First-principles data

monolayer MoSe2 on Pt3Sn(111) by r2SCAN+rVV10 => ideal work of separation (unrelaxed) 0.950 J/m^2, sheet-to-surface distance 2.658 Å, WF of the contact 5.247 eV, vacuum level (VL) shift due to the added sheet -0.626 eV
cubic Ge (110)/cubic GaP (110) heterojunction by r2SCAN+rVV10 => valence band offset of the film with respect to the substrate 1.06 eV [measured: the interface of Ge with GaP: valence band offset 0.8 eV (Ge's edge is the higher, Ge overlayer on f substrate, photoemission)]
hexagonal NbGe$_2$ (10$\bar{1}$0)/orthorhombic Sc$_2$Te$_3$ (001) interface by r2SCAN+rVV10 => minimum interfacial distance 2.72 Å, interfacial dipole -0.79 eV
a-Ge$_{0.8}$Ti$_{0.2}$O$_2$/Si by r2SCAN with hybrid band edges (remark: a learned potential made the glass; this method failed its lab check) => ΔE$_c$ (barrier for electrons) 1.458 eV, ΔE$_v$ (barrier for holes) 4.144 eV